compound & functional & remark & binding energy [meV/Å²] & spacing [Å] & interface dipole [eV] \\
\hline
bilayer with WTe$_2$ on top of Mo$_{0.5}$W$_{0.5}$S$_2$ & r²SCAN+rVV10 & - & 17.7 & 3.65 & -0.102 \\
bilayer with AlOCl on top of SnSb$_2$Te$_4$ & r²SCAN+rVV10 & - & 11.0 & 3.61 & -0.103 \\
Mo0.25W0.75Se2 on HfSSe & r²SCAN+rVV10 & - & 15.7 & 3.52 & -0.0774 \\
PtS2 on Mo0.25W0.75S2 & r²SCAN+rVV10 & - & 16.1 & 3.41 & 0.0182 \\
bilayer with PtTeS on top of BiOI & r²SCAN+rVV10 & - & 13.3 & 3.48 & 0.218 \\
PtSe2 on WSSe & r²SCAN+rVV10 & - & 16.2 & 3.50 & 0.108 \\
bilayer with HfS$_2$ on top of MoSe$_2$ & r²SCAN+rVV10 & - & 15.5 & 3.47 & 0.0476 \\
MoTe2 on PbBi2Te4 & r²SCAN+rVV10 & unreliable, as it has next to no gap & 15.3 & 3.82 & -0.0913 \\
bilayer with MgCl$_2$ on top of WTeSe & r²SCAN+rVV10 & - & 11.9 & 3.47 & -0.114 \\
bilayer with YOBr on top of PtSe$_2$ & r²SCAN+rVV10 & - & 11.7 & 3.53 & -0.122 \\
WSTe on Mo0.5W0.5S2 & r²SCAN+rVV10 & - & 18.2 & 3.70 & -0.112 \\
YOI on HfS2 & r²SCAN+rVV10 & - & 12.0 & 3.57 & -0.0876 \\
bilayer with MgBr$_2$ on top of SbI$_3$ & r²SCAN+rVV10 & - & 8.70 & 3.72 & -0.0332 \\
bilayer with MoS$_2$ on top of MoSe$_2$ & r²SCAN+rVV10 & - & 17.5 & 3.48 & 0.0171 \\
CH on Bi2Te3 & r²SCAN+rVV10 & - & 12.6 & 2.94 & -0.0934 \\
bilayer with SnS on top of PdS$_2$ & r²SCAN+rVV10 & - & 18.4 & 3.14 & -0.0993 \\
bilayer with WTeS on top of PtSTe & r²SCAN+rVV10 & - & 16.3 & 3.66 & 0.158 \\
bilayer with CH on top of HfNBr & r²SCAN+rVV10 & unreliable, as it has next to no gap & 13.7 & 2.80 & 0.172 \\
Mg(OH)2 on MoSe2 & r²SCAN+rVV10 & - & 14.7 & 2.44 & -0.203 \\
bilayer with MoSi$_2$N$_4$ on top of MoSeS & r²SCAN+rVV10 & - & 19.2 & 3.28 & -0.153 \\
bilayer with WS$_2$ on top of Bi$_2$Te$_2$S & r²SCAN+rVV10 & - & 15.5 & 3.52 & 0.0161 \\
BiITe on MoS2 & r²SCAN+rVV10 & - & 14.2 & 3.54 & -0.0893 \\
MoSeS on HfSe2 & r²SCAN+rVV10 & - & 15.6 & 3.41 & 0.0129 \\
bilayer with PtSTe on top of PtSe$_2$ & r²SCAN+rVV10 & - & 15.3 & 3.60 & -0.265 \\
YOBr on GaS & r²SCAN+rVV10 & - & 11.3 & 3.51 & -0.0379 \\
bilayer with PtTe$_2$ on top of WSeTe & r²SCAN+rVV10 & - & 15.6 & 3.85 & 0.153 \\
bilayer with HfSe$_3$ on top of WSi$_2$N$_4$ & r²SCAN+rVV10 & - & 18.5 & 3.41 & 0.0406 \\
BiTeBr on phosphorene & r²SCAN+rVV10 & unreliable, as it has next to no gap & 12.8 & 3.43 & -0.00269 \\
GeI2 on PtS2 & r²SCAN+rVV10 & - & 12.3 & 3.58 & -0.125 \\
bilayer with HfNBr on top of In2Se3-oct & r²SCAN+rVV10 & - & 12.9 & 3.50 & -0.115 \\
bilayer with GaTe on top of phosphorene & r²SCAN+rVV10 & - & 15.5 & 3.63 & -0.131 \\
bilayer with BN on top of BiTeI & r²SCAN+rVV10 & - & 12.6 & 3.57 & -0.114 \\